[GW (G0W0@PBE)] Zn3Be2SSe4 (space group Cm, No. 8), neutral S self-interstitial (S_{i}), 30-atom simulation cell: computed maximum bandgap in the neighbourhood of the Fermi energy = 3.379 eV, computed highest occupied to lowest unoccupied eigenvalue gap = 3.379 eV
[SCAN+rVV10] ZnHg2Mg2S5 (space group Cm, No. 8), neutral missing S atom (VS) (next to 1 Hg, 1 Mg and 2 Zn), 30-atom simulation cell: computed maximum bandgap in the neighbourhood of the Fermi energy = 1.898 eV, computed highest occupied to lowest unoccupied eigenvalue gap = 1.898 eV
[LDA] Al3GaIn3P7 (space group Cm, No. 8), neutral In antisite on the Al site (InAl) (site 2 of 3), 42-atom simulation cell: computed maximum bandgap in the neighbourhood of the Fermi energy = 0.833 eV, computed highest occupied to lowest unoccupied eigenvalue gap = 0.833 eV
[PBEsol] kutnahorite (MnCaC2O6), Bi replacing Mn (BiMn), 1 out of 4 (remark: doubtful: two programs disagree under PBEsol): computed maximum bandgap in the neighbourhood of the Fermi energy = 1.599 eV
[HSE06] La3Si2N3O4 (space group I-4m2, No. 119), neutral missing N atom (VN) (site 1 of 2), 48-atom simulation cell (remark: doubtful): computed maximum bandgap in the neighbourhood of the Fermi energy = 0.646 eV
[r2SCAN] spinel ZnGa2O4 (space group Fd-3m): computed maximum bandgap in the neighbourhood of the Fermi energy = 3.237 eV, computed highest occupied to lowest unoccupied eigenvalue gap = 3.237 eV
[HSE06] Rb4FrH5 (space group Immm, No. 71), F replacing H (FH) (site 1 of 3), 1 out of 15: computed maximum bandgap in the neighbourhood of the Fermi energy = 3.718 eV, computed highest occupied to lowest unoccupied eigenvalue gap = 3.718 eV
[HSE06] CuSr2LiO4 (space group P4/mmm, No. 123): computed maximum bandgap in the neighbourhood of the Fermi energy = 1.819 eV, computed highest occupied to lowest unoccupied eigenvalue gap = 1.819 eV